KCuPtS₃ (Cmcm) by GGA-PBE → formation energy per atom -0.5 eV/atom
Ag₂MgHfO₄ (C2/c) by GGA-PBE → atomic volume 14 A^3/atom
ScSb (Pm-3m) by r2SCAN meta-GGA → magnetization M 0.0 μB per atom
ordered FrI₀.₅Br₂.₅ (Cm) by r2SCAN+rVV10 → atomic volume 41 A^3/atom